Computed values

compound	system	functional	remark	result
S vacancy with 2 F atoms added near the interface between amorphous HfO$_{2}$ and monolayer MoS$_{2}$	1.5 Å inside the MoS$_{2}$ monolayer, measured from interface 1	r2SCAN+rVV10	one site in one model; one charge is only metastable; includes a wider rearrangement of the stack; the same calculation in HSE06 missed its lab check	Fermi level at the +1/0 charge-state crossover, relative to the monolayer MoS$_{2}$ VBM -1.05 eV
S vacancy with 2 H atoms added near the interface between amorphous Al$_{2}$O$_{3}$ and monolayer MoS$_{2}$	1.5 Å inside the MoS$_{2}$ monolayer, measured from interface 1	HISS	one site in one model; one charge is only metastable; the same calculation in HSE06 missed its lab check	Fermi level at the 0/-1 charge-state crossover, relative to the monolayer MoS$_{2}$ VBM 2.34 eV
vacant O site near the amorphous SiO$_{2}$/monolayer MoS$_{2}$ interface	layer: amorphous SiO$_{2}$, distance from interface 1: 4.1 Å, bonded atoms: 2 Si	HISS	one site in one model; one charge is only metastable; includes a wider rearrangement of the stack; the same calculation in HSE06 missed its lab check	Fermi level at the +2/0 charge-state crossover, relative to the monolayer MoS$_{2}$ VBM -0.36 eV
an N vacancy with added H near the interface of h-BN on monolayer MoS2	1.8 Å into the h-BN from interface 1	HISS	one site in one model; includes a wider rearrangement of the stack; its depth differs with its charge; the same calculation in HSE06 missed its lab check	Fermi level at the +2/0 charge-state crossover, relative to the monolayer MoS$_{2}$ VBM 1.10 eV